Simulation summary

Compound & Case & Theory & Remark & Result \\
\hline
OH-terminated amorphous HfO₂ (6.7 OH nm⁻²) & reaction O-H* + MoO2Cl2 → O-MoO2Cl* + HCl at a full inhibitor layer of trimethoxy(propyl)silane (bound by Si(nPr)(OMe)3 + H* → SiC5H13O2* + CH4O; 2.5 per nm²), 1.19 nm² supercell, gas pressure 10 Pa & transition-state theory on r²SCAN+rVV10 & not checked against measurements; from a constrained structure, not a true saddle; one patch of a glass that a learned potential made; with estimated vibrations & activation energy for reaction out of the adsorbed state from the Arrhenius equation at 400 °C 0.79 eV; log10 of the attempt frequency for reaction from the adsorbed state in s⁻¹ at 400 °C 11.7; log10 of the rate constant from the adsorbed state in s⁻¹ at 400 °C 5.8; log10 of the reactive sticking coefficient at 400 °C -8.8 \\
OH-terminated amorphous Al₂O₃ (7.2 OH nm⁻²) & reaction C3H7Cl2Si* + H2 → C3H8Cl2Si + H* at a full inhibitor layer of trichloro(propyl)silane (bound by Si(nPr)Cl3 + H* → SiC3H7Cl2* + HCl; 2.7 per nm²), 1.11 nm² supercell, gas pressure 10 Pa & transition-state theory on rev-vdW-DF2//r²SCAN+rVV10 & r2SCAN+rVV10 missed its lab check on layers' densities and losses; a higher saddle may lie on the way; one patch of a glass that a learned potential made; other bonds change too; the slab has a lower form & activation energy for reaction out of the adsorbed state from the Arrhenius equation at 250 °C 2.08 eV; log10 of the rate constant from the adsorbed state in s⁻¹ at 250 °C -9.9; base-10 logarithm of the reverse rate coefficient in s⁻¹ at 250 °C 6.2; log10 of the reactive sticking coefficient at 250 °C -22.3 \\